Q: What does DFT-r2SCAN give for Nb₂Ta₄Ti₅ [P-1]?
A: The ΔEf is 0.1 eV per atom.

Q: What does r²SCAN+rVV10 give for C₁₆H₁₂F₃NO₂ [P-1]?
A: The ΔEf is -0.2 eV per atom.

Q: What does DFT-r2SCAN give for Al₃AuY₃Ge₂ [P-62m]?
A: The ΔEf is -0.8 eV per atom.

Q: What does r²SCAN+rVV10 give for BaSiP2 [I-42d]?
A: The ΔEf is -0.9 eV per atom.

Q: What does DFT-r2SCAN give for Pt₂BaGeSb [P2₁/m]?
A: The ΔEf is -0.9 eV per atom.

Q: What does r²SCAN+U give for Fe₂Ti₃SbP₆O₂₄ [P1]?
A: The ΔEf is -2.5 eV per atom.

Task: estimate the DFT-r2SCAN result for Sc₈Si₃Te₄S [R-3m].
Answer: ΔEf -1.3 eV per atom

Q: What does DFT-r2SCAN give for TaNdO₄ [P2₁/c]?
A: The ΔEf is -3.5 eV per atom.

Task: estimate the r²SCAN+rVV10 result for TlTeS3 [C2/m].
Answer: ΔEf -0.1 eV per atom

Task: estimate the r²SCAN+rVV10 result for LiH₂SeI [Pmma].
Answer: ΔEf -0.5 eV per atom

Q: What does DFT-r2SCAN give for Ho₂Te₄O₁₁ [C2/c]?
A: The ΔEf is -2.0 eV per atom.

Task: estimate the r²SCAN+rVV10 result for CuCaSrTe₃ [Cmcm].
Answer: ΔEf -1.2 eV per atom